First-principles data

crystal	space group	system	theory	remark	result
lanthanum scandium phosphide (LaScP)	I4/mmm	Sc-site Lu (LuSc), 1 out of 10	hybrid DFT (HSE06)	-	substitution energy 0.34 eV
P2SbSe3Y6	P-1	P-site Cl (ClP), 1 out of 6	DFT (PBEsol)	-	substitution energy 0.81 eV
V3Pd2	I4/mmm	neutral O interstitial, 25-atom cell	DFT (r2SCAN)	-	largest shift of a host atom 0.472 Å
Na2PdH6	Fm-3m	(111) surface, 16.7 Å film	r2SCAN+rVV10	-	ionization energy 5.92 eV
intermetallic YbAuIn2(001)	Cmcm	11.3-Å-thick slab	DFT (PBEsol)	-	mean distance to the nearest neighbour 2.902 Å; distance between the film's outermost nuclei 10.65 Å; shortest distance between two atoms 2.786 Å
intermetallic NbRhCoGa	F-43m	-	DFT (PBEsol)	-	density of states within about 0.4 eV of the Fermi level 0.627 states/eV per atom; spin polarisation near the Fermi level -3.95 %; largest spin moment on one atom 1.369 μB
intermetallic ZrTa5Ru6(001)	P2/m	6.8-Å-thick slab	r2SCAN+SOC	doubtful: it includes the strain energy of another functional's geometry	surface energy 2.36 J/m²
Ge2IrPd3Si2	Pm	-	r2SCAN-L	-	density of states within about 0.4 eV of the Fermi level 0.263 states/eV per atom
tetragonal scheelite bismuth vanadate	-	vanadium-site Zr (Zr_V), 1 out of 4	DFT (PBEsol)	-	substitution energy -0.48 eV
La4YSe5	I4/m	(001) surface, 6.0 Å film	hybrid DFT (HSE06)	-	density of states within about 0.2 eV of the Fermi level 0.322 states/eV per atom
titanium tantalum niobium carbide (TiTaNb2C3)	R3m	(11-20) surface, 6.2-Å-thick slab	DFT (PBEsol)	-	work function 3.63 eV
hexagonal pentatitanium trisilicide	-	Ti-site Fe (FeTi) (15-fold site), 1 out of 20	DFT (PBEsol)	-	density of states within about 0.4 eV of the Fermi level 0.745 states/eV per atom; spin polarisation near the Fermi level -0.88 %; net spin moment of the cell 2.192 μB; largest spin moment on one atom 1.724 μB
zirconium nickel indium antimonide (Zr2Ni2InSb)	I-42d	-	HSEsol	-	calculated band gap 0.58 eV
AuI (gold(I) iodide)	C2/m	freestanding sheet, 4-layer slab	sX-LDA	-	ionization energy 6.02 eV
Al6C3N2	R-3m	P substituting for C (4-fold site), 1 in 12	hybrid DFT (HSE06)	-	substitution energy 1.47 eV
NbVO5	P4/nmm	-	HSEsol	-	calculated smallest direct gap 3.057 eV